First-principles data

HfO2 in the antipolar Pbca structure with a cation-site Ce doping level of 6.25%, clamped to the polar phase's (111) plane at +2% biaxial strain, in its own lowest orientation, one quasi-random Hf30Ce2O64 cell by r2SCAN+rVV10 → mean Bader charge of Ce 2.42 e, mean Bader charge of Hf 2.73 e, mean Bader charge of O -1.36 e
ZrO2 in the antipolar Pbca structure with a cation-site Ce doping level of 6.25%, clamped to the polar phase's (111) plane at +2% biaxial strain, in its own lowest orientation, one quasi-random Zr30Ce2O64 cell by r2SCAN+rVV10 → mean Bader charge of Ce 2.42 e, mean Bader charge of Zr 2.69 e, mean Bader charge of O -1.34 e